Computed values

Crystal & Space group & System & Method & Lowest Γ-point phonon frequency excluding acoustic modes (imaginary reported as negative) [cm-1] \\
\hline
C4H3Cl2NS & P21/c & at 1.5 GPa & HSE06+D3(BJ) & 23.27 \\